Calculated properties

[hybrid DFT (HSE06)] m-HfO2, Fe interstitial, charge +2, spin 2, about Ci symmetry, nucleus: Hf with 7 O at 2.04 to 2.22 Å, 2.99 Å from the atom with the most spin, mean of 2 alike (remark: hardly checked against measurements for such a metal; the isotropic part lacks core polarization): A_iso(¹⁷⁷Hf) = 0.77 MHz, ¹⁷⁷Hf dipolar HFC A_dip (A∥ = A_iso + 2A_dip) = 0.07 MHz